Computed values

At the r2SCAN level, MnFe4Te4 [C2] shows a total magnetic moment per atom of 0.00 μB per atom.

According to PBEsol, NaZr3Pd2N (sodium zirconium palladium nitride) [Fd-3m, no. 227] has a shear modulus μ of 43 GPa and an E-modulus of 117 GPa.

According to r2SCAN, Sc8ThN9 (scandium thorium nitride) [P-31m, no. 162] has a bulk modulus B0 of 203 GPa.

At the r2SCAN+rVV10 level, Ag2 S1 Se2 Sn1 [Cmc21, no. 36] shows a density of 5.58 g/cm3, a signed distance to the hull of all other phases (positive above) of 39 meV per atom and an atomization energy per atom of 3.31 eV atom⁻¹.